VReCo2B2 [Pmn2_1] | r²SCAN | bulk modulus B: 338 GPa